DFT results

- MgPd<sub>5</sub>P (P4/mmm, no. 123): GGA-PBE (remark: doubtful) DOS near E<sub>F</sub> (about ±0.4 eV) 0.320 states/eV per atom
- W<sub>2</sub>CoB<sub>2</sub> (Immm, no. 71): GGA-PBE DOS near E<sub>F</sub> (about ±0.4 eV) 0.478 states/eV per atom
- MnB<sub>2</sub> (P6/mmm, no. 191), neutral C<sub>i</sub> defect, 24-atom cell: DFT-LDA (remark: not the ground state) DOS near E<sub>F</sub> (about ±0.4 eV) 0.486 states/eV per atom, spin polarization around the Fermi energy -1.74 %, total magnetic moment per cell 11.45 μ_B, largest single-site spin moment (m<sub>max</sub>) 1.795 μ_B
- B<sub>6</sub>N<sub>3</sub>AsP<sub>2</sub> (Cm, no. 8), Sn<sub>P</sub> defect (site 2 of 2), 1 in 4: GGA-PBEsol DOS near E<sub>F</sub> (about ±0.4 eV) 0.048 states/eV per atom
- Mo: DFT-LDA DOS near E<sub>F</sub> (about ±0.4 eV) 0.608 states/eV per atom
- MnPdAs (P31m, no. 157): SCAN DOS near E<sub>F</sub> (about ±0.4 eV) 0.337 states/eV per atom, spin polarization around the Fermi energy 34.85 %, largest single-site spin moment (m<sub>max</sub>) 4.091 μ_B
- Cr<sub>3</sub>P (I-4, no. 82): GGA-PBE (remark: doubtful) DOS near E<sub>F</sub> (about ±0.4 eV) 1.005 states/eV per atom
- Ca<sub>2</sub>Sc<sub>2</sub>CP<sub>2</sub> (P-6m2, no. 187): GGA-PBEsol DOS near E<sub>F</sub> (about ±0.4 eV) 0.253 states/eV per atom
- Ti<sub>4</sub>AlSi<sub>3</sub> (I4/mmm, no. 139), As<sub>Si</sub> defect (next to 4 Si and 8 Ti), 8.33% As: GGA-PBEsol DOS near E<sub>F</sub> (about ±0.4 eV) 0.636 states/eV per atom
- InCu<sub>3</sub>O<sub>2</sub> (R-3m, no. 166): PBE+rVV10L DOS near E<sub>F</sub> (about ±0.4 eV) 0.109 states/eV per atom
- InBi (F-43m), Pb substituting for In, 1 in 16: r2SCAN meta-GGA DOS near E<sub>F</sub> (about ±0.4 eV) 0.149 states/eV per atom
- ordered TiTe<sub>0.25</sub>S<sub>0.75</sub> (P-6m2, no. 187): GGA-PBE DOS near E<sub>F</sub> (about ±0.4 eV) 0.707 states/eV per atom